F_O–Sc_Hf in HfO₂ (Pca2₁) (charge -1, spin 1/2, on the O site with 3 Hf at a mean 2.10 Å, about C1 symmetry, nucleus: F with 1 Sc at 2.14 Å and 2 Hf at 2.18 to 2.32 Å, part of the defect, 2.32 Å from the atom with the most spin) was studied in PBEsol on HSE06 geometries (remark: this charge is never the stable one; the electron may be partly the host's own; in a test radical the isotropic part was over 25% off the all-electron value), where its ¹⁹F isotropic hyperfine interaction A_iso equals 239 MHz and its ¹⁹F axial hyperfine parameter (A∥ − a_iso)/2 equals 29.5 MHz.
Within HSE06, F at the C position complexed with vanadium at the Si position in 4H-SiC (P6₃mc) (4H polytype, charge +1, spin 3/2, on the hexagonal site of C and the quasi-cubic site of Si, about C1 symmetry, nucleus: F with 2 Si at 1.91 Å and 1 V at 2.05 Å, part of the defect, 2.05 Å from the atom with the most spin) (remark: this charge is never the stable one; a state with opposed spins is lower; the ground state is unsure; in a test radical the isotropic part was over 25% off the all-electron value) is found to have a ¹⁹F isotropic hyperfine interaction A_iso of 317 MHz and a ¹⁹F axial hyperfine parameter (A∥ − a_iso)/2 of 25.9 MHz.
Within PBEsol on HSE06 geometries, F on N's site next to F on N's site in wurtzite GaN (P63mc) (charge +1, spin 1/2, about C1 symmetry, nucleus: F with 2 Ga at 1.94 to 2.02 Å and 1 F at 2.22 Å, part of the defect, 4.18 Å from the atom with the most spin) (remark: this charge is never the stable one; rough, as it's sensitive to the k-mesh; in a test radical the isotropic part was over 25% off the all-electron value) is found to have a ¹⁹F isotropic hyperfine interaction A_iso of 9.77 MHz and a ¹⁹F axial hyperfine parameter (A∥ − a_iso)/2 of 0.77 MHz.
F_O–V_O in hexagonal La₂O₃ (P-3m1) (charge -3, spin 1, on the O site with 6 La at a mean 2.73 Å and the O site with 4 La at a mean 2.39 Å, about C1 symmetry, nucleus: F with 6 La at 2.64 to 2.95 Å and 1 O at 2.98 Å, part of the defect, 2.91 Å from the atom with the most spin) was studied in DD-PBE0 on HSE06 geometries (remark: the ground state is unsure), where its ¹⁹F isotropic hyperfine interaction A_iso equals 38.3 MHz, its ¹⁹F axial hyperfine parameter (A∥ − a_iso)/2 equals 4.75 MHz and its atomic spin population (Voronoi partitioning) equals 0.072 electrons.
Within HSE06, F_O–P_Si in hafnon (HfSiO₄) (charge +1, spin 1/2, about Cs symmetry, nucleus: F with 2 Hf at 2.08 to 2.22 Å and 1 O at 2.38 Å, part of the defect, 2.62 Å from the atom with the most spin) (remark: this charge is never the stable one; in a test radical the isotropic part was over 25% off the all-electron value) is found to have a ¹⁹F isotropic hyperfine interaction A_iso of 0.24 MHz and a ¹⁹F axial hyperfine parameter (A∥ − a_iso)/2 of 2.10 MHz.
F_O–Ga_Zr in m-ZrO₂ (charge -1, spin 1/2, on the O site with 3 Zr at a mean 2.09 Å, about C1 symmetry, nucleus: F with 2 Zr at 2.09 to 2.21 Å, part of the defect, 2.43 Å from the atom with the most spin) was studied in PBEsol on HSE06 geometries (remark: this charge is never the stable one; in a test radical the isotropic part was over 25% off the all-electron value), where its ¹⁹F isotropic hyperfine interaction A_iso equals 386 MHz and its ¹⁹F axial hyperfine parameter (A∥ − a_iso)/2 equals 28.4 MHz.
F_O–Ga_Hf in ordered Hf₀.₅Zr₀.₅O₂ (Pc) (polar orthorhombic phase, Hf and Zr in alternate (001) planes, charge -1, spin 1/2, on the O site with 2 Hf and 1 Zr at a mean 2.11 Å, about C1 symmetry, nucleus: F with 1 Hf at 2.07 Å and 1 Zr at 2.20 Å, part of the defect, 2.54 Å from the atom with the most spin) was studied in r2SCAN on HSE06 geometries (remark: this charge is never the stable one; in a test radical the isotropic part was over 25% off the all-electron value), where its ¹⁹F isotropic hyperfine interaction A_iso equals 294 MHz and its ¹⁹F axial hyperfine parameter (A∥ − a_iso)/2 equals 30.3 MHz.
Cl_O–F_O in α-Al₂O₃ (charge +1, spin 1/2, about C1 symmetry, nucleus: F with 2 Al at 1.77 to 1.81 Å, part of the defect, 2.51 Å from the atom with the most spin) was studied in DD-PBE0 on HSE06 geometries (remark: this charge is never the stable one), where its ¹⁹F isotropic hyperfine interaction A_iso equals 1526 MHz, its ¹⁹F axial hyperfine parameter (A∥ − a_iso)/2 equals 112 MHz and its atomic spin population (Voronoi partitioning) equals 0.150 electrons.
F_O–V_Y in cubic Y₂O₃ (charge -1, spin 1/2, on the Y site with 6 O at a mean 2.28 Å, about C1 symmetry, nucleus: F with 3 Y at 2.26 to 2.41 Å, part of the defect, 5.05 Å from the atom with the most spin) was studied in HSE06 (remark: this charge is never the stable one; in a test radical the isotropic part was over 25% off the all-electron value), where its ¹⁹F isotropic hyperfine interaction A_iso equals 0.01 MHz and its ¹⁹F axial hyperfine parameter (A∥ − a_iso)/2 equals 0.55 MHz.
Fᵢ–Oᵢ in zincblende Si₀.₅Ge₀.₅ (an ordered alloy, charge 0, spin 1/2, about Cs symmetry, nucleus: F with 1 Si at 1.69 Å, part of the defect, 4.48 Å from the atom with the most spin) was studied in PBEsol on HSE06 geometries (remark: this charge is never the stable one; sensitive to the k-mesh; in a test radical the isotropic part was over 25% off the all-electron value), where its ¹⁹F isotropic hyperfine interaction A_iso equals 8.62 MHz and its ¹⁹F axial hyperfine parameter (A∥ − a_iso)/2 equals 12.4 MHz.